DFT results

Calculations on TiCu4Se4 (I-42m) with PBEsol yield an average electron effective mass of 0.83 m_e.
Calculations on BiCr2AgCl8 (I422) with r²SCAN (remark: not the ground state) yield an average electron effective mass of 1.41 m_e.